Simulation summary

Formula	Space group	Case	Theory	Substitutional energy [eV]
Cu3Pt	I4/mmm, No. 139	Au_Cu center (site 2 of 2), 1 in 24	DFT-r2SCAN	0.42
magnesium metasilicate post-perovskite	-	Mn_Si center, 1 in 6	DFT-r2SCAN	2.43